Simulation summary

r2SCAN molecular dynamics predicts that one impact of a neutral 25 eV Ar atom on β-Si3N4(0001) with 6.0 NH2 and 6.0 NH per nm², after 4.0 exchanges per nm² of NH2 for Cl (incident along the normal, on a line that passes 1.45 Å from Cl 0.3 Å above the top and 1.65 Å from H 0.8 Å below the top, slab at 0 K, depths below the host's highest atom, negative above it) (remark: one trajectory, not a mean) has a depth of the impinging particle after 41.4 fs of simulation time of -0.10 Å, a depth of the impinging particle after 44.1 fs of simulation time of 0.00 Å, a depth of the impinging particle after 96 fs of simulation time of 0.31 Å, a depth of the impinging particle after 159.1 fs of simulation time of -0.44 Å, a depth of the impinging particle after 202.6 fs of simulation time of -1.56 Å and a depth of the impinging particle after 262.6 fs of simulation time of -3.35 Å.